1. ScZn2In (P4/mmm): DFT (LDA) volume 17.2 Å³/atom
2. Sr₂CAs₂ClBr (#8): DFT (r2SCAN) volume 29.7 Å³/atom